At the PBEsol level, CaCo2B2N (I4/mmm) (remark: without LO-TO splitting) shows a top zone-centre optical mode of 1207 cm⁻¹.

According to SevenNet-0 (machine-learned potential), Al2MnV (No. 216) (remark: without LO-TO splitting) has a top zone-centre optical mode of 351 cm⁻¹.

According to PET-OMat-S (machine-learned potential), Mo4NbTa2W2 (No. 12) (remark: without LO-TO splitting) has a top zone-centre optical mode of 250 cm⁻¹.

At the PBEsol level, Ra2CaSeO6 (Fm-3m) (remark: without LO-TO splitting) shows a top zone-centre optical mode of 671 cm⁻¹.

At the SevenNet-0 (machine-learned potential) level, CoHf2Sn (No. 11) (remark: doubtful: it relaxed to a cell whose proportions differ from the given one's by over 8%; without LO-TO splitting) shows a top zone-centre optical mode of 175 cm⁻¹.

At the PBEsol level, Cu2InSn (No. 59) (remark: without LO-TO splitting) shows a top zone-centre optical mode of 241 cm⁻¹.

At the PET-OMat-S (machine-learned potential) level, Mo3Co2NiSi3 (P3m1) (remark: without LO-TO splitting) shows a top zone-centre optical mode of 354 cm⁻¹.

According to MACE-MPA-0 (machine-learned potential), Bi2CaRh (No. 129) (remark: without LO-TO splitting) has a top zone-centre optical mode of 142 cm⁻¹.